Simulation summary

cubic ordered ZrRhSb0.25As0.75 in P-43m, No. 215 | GAM | volume: 19.6 Å³ per atom
(11-20)-oriented rhombohedral Au2Pd surface in R-3m, No. 166, 5.7 Å film | HSE06 (remark: doubtful: it includes the strain energy of another functional's geometry) | surface energy γ: 1.22 J/m²